Calculated properties

| Formula | Space group | Theory | Result | experimental value |
|---|---|---|---|---|
| Ba-Ir-Rh compound BaIrRh | Imma, no. 74 | WC | electronic density of states near the Fermi level (within about 0.2 eV) 1.205 states/eV per atom | - |
| strontium palladium arsenide (SrPd2As2) | I4/mmm, no. 139 | BLYP | computed E_g 0.00 eV | band gap = 0 eV (ThCr2Si2 type, collapsed tetragonal, a metal, no gap) |